{"compound": "interstitial Au atom in fluorinated silicate glass (SiOF) containing 7% F", "system": "net charge 0, mean of per-cell minimum-energy sites", "method": "DFT (r2SCAN)", "remark": "this method missed its lab check; the glass is a bond-switching model", "distance from Au to its nearest atom [Å]": 3.09}
{"compound": "Si", "space_group": "Fd3̄m, no. 227", "system": "Au substituting for Si at the vacancy-type Frank partial dislocation, Burgers vector 1/3⟨111⟩, line along ⟨110⟩, fault plane (111), core structure: 5/7 ring, with every atom fourfold, one defect per 15.4 Å of line", "method": "DFT (r2SCAN)", "distance from Au to its nearest atom (at the core, charge -1) [Å]": 2.44, "Löwdin charge of Au (at the core, charge -1) [e]": 0.62, "distance of its best site from the core's centre (charge -1) [Å]": 2.1, "excess Voronoi volume of its best site in the clean core (charge -1) [%]": 5.8}